Calculated properties

DFT-HSE06 predicts that YAl3O6 (C2/c) has a computed band gap of 6.25 eV.